Crystal	Symmetry	System	Method	Remark	Result
indium gallium zinc oxide (ZnInGaO4)	R3m	Na_Ga, ordered model, charge -2, no free-carrier scattering, averaged over directions	PBEsol (partly with r2SCAN force constants) + T-matrix and Boltzmann transport	the same calculation in r2SCAN missed its lab check on dopants that give free carriers; the defect's scattering is probably a little low; the real, disordered material conducts heat much less well	300 K lattice thermal conductivity at a defect density of 1E17 cm-3 23.2 W/(m·K); phonon thermal conductivity at 300 K and a defect density of 1 × 10¹⁸ cm⁻³ 23.2 W/(m·K); κph (T = 300 K, n_def = 1 × 10¹⁹ cm⁻³) 22.7 W/(m·K); lattice thermal conductivity κL (300 K, 1e20 defects/cm³) 19.8 W/(m·K); κL at 300 K with 1 × 10²¹ defects/cm³ 12.1 W/(m·K)
wurtzite aluminum nitride	-	As_Al, charge -2, As relaxed off the site, no free-carrier scattering, 1e20 defects/cm³, averaged over directions	PBEsol (partly with r2SCAN force constants) + T-matrix and Boltzmann transport	the same calculation in r2SCAN missed its lab check on dopants that give free carriers; the defect's scattering is probably a little low; from a small supercell, whose images affect the defect strongly	LTC at 300 K with a 20 nm boundary MFP 23.1 W/(m·K); LTC at 300 K with a 100 nm boundary MFP 39.8 W/(m·K); LTC at 300 K with a 1000 nm boundary MFP 54.6 W/(m·K)
4H-silicon carbide	-	Zn_C, 4H polytype, hexagonal (h) C site, charge -1, 1 unpaired electron, no free-carrier scattering, 1e20 defects/cm³	r2SCAN + T-matrix and Boltzmann transport	this method missed its lab check on dopants that give free carriers; the defect's scattering is probably a little low; leaves out scattering by the defect's spin or reorientation; rough, as its electronic state depends on the k-points	300 K lattice thermal conductivity k⊥c 118 W/(m·K); lattice thermal conductivity along the c axis at 300 K 119 W/(m·K)
rutile tin dioxide	P4_2/mnm	B_Sn, charge -1, B relaxed off the site, like an interstitial beside a vacancy, no free-carrier scattering, 1e20 defects/cm³	r2SCAN + T-matrix and Boltzmann transport	this method missed its lab check on dopants that give free carriers; the defect's scattering is probably a little low	300 K lattice thermal conductivity k⊥c 24.5 W/(m·K); lattice thermal conductivity along the c axis at 300 K 33.3 W/(m·K)
c-boron nitride	-	Sn_B, charge +1, no free-carrier scattering, 1e20 defects/cm³	PBEsol (partly with r2SCAN force constants) + T-matrix and Boltzmann transport	the same calculation in r2SCAN missed its lab check on dopants that give free carriers; the defect's scattering is probably a little low; from a small supercell, whose images affect the defect strongly	LTC at 300 K with a 20 nm boundary MFP 57.7 W/(m·K); LTC at 300 K with a 100 nm boundary MFP 140 W/(m·K); LTC at 300 K with a 1000 nm boundary MFP 228 W/(m·K)
cubic gallium phosphide	-	Cu_Ga, charge -2, no free-carrier scattering, 1e20 defects/cm³	r2SCAN + T-matrix and Boltzmann transport	this method missed its lab check on dopants that give free carriers; the defect's scattering is probably a little low; the change in the bonds probably reaches beyond the atoms calculated	phonon thermal conductivity at 300 K with defect-induced force-constant changes but no mass difference 80.2 W/(m·K)
c-boron arsenide	-	P_B, neutral, 1e20 defects/cm³	HSE06 (partly with r2SCAN force constants) + T-matrix and Boltzmann transport	the same calculation in r2SCAN missed its lab check; rough, as its electronic state depends on the k-points; the force constants are rough	lattice thermal conductivity at 300 K with defect scattering from the mass difference only 807 W/(m·K); phonon thermal conductivity at 300 K with defect-induced force-constant changes but no mass difference 102 W/(m·K)
wurtzite BeO	P63mc	Ge on Be's site, neutral, 1e20 defects/cm³	HSE06 (partly with r2SCAN force constants) + T-matrix and Boltzmann transport	the same calculation in r2SCAN missed its lab check	300 K lattice thermal conductivity k⊥c 123 W/(m·K); lattice thermal conductivity along the c axis at 300 K 130 W/(m·K)